Calculated properties

- Cd₃S₂Te [C2, #5]: r2SCAN+rVV10 formation energy -0.63 eV/atom
- AuPSr₂ [R3̄m, #166]: MACE-MPA-0 (machine-learned potential) formation energy -0.90 eV/atom
- Ag₂InY₃ [P3̄m1, #164]: LDA formation energy -0.44 eV/atom
- AgCoS₂ [C2/m, #12]: optB88-vdW formation energy -0.52 eV/atom
- S₄Se₂Ti₃ [P3m1, #156]: r2SCAN+rVV10 formation energy -1.50 eV/atom
- NaSSeY [Cmmm, #65]: HSE06 formation energy -1.89 eV/atom
- FeInRh₂ [Fm3̄m, #225]: BLYP (remark: doubtful: it includes the strain energy of another functional's geometry) formation energy -0.10 eV/atom
- CNbZr [P3m1, #156]: r2SCAN formation energy -0.63 eV/atom
- CaMg₂O₈P₂ [R3̄, #148]: LDA (remark: doubtful: it includes the strain energy of another functional's geometry) formation energy -3.03 eV/atom
- Ca₂CuNi₂ [Immm, #71]: TM (remark: doubtful: it includes the strain energy of another functional's geometry) formation energy -0.02 eV/atom
- O₄SiZr [I4̄m2, #119]: LDA (remark: doubtful: it includes the strain energy of another functional's geometry) formation energy -3.26 eV/atom [experiment: O4SiZr (zircon, I41/amd): formation enthalpy = -2033.4 kJ/mol, or -3.5125 eV/atom (298 K)]
- C₂LaTa [R3̄m, #166]: r2SCAN+SOC formation energy -0.35 eV/atom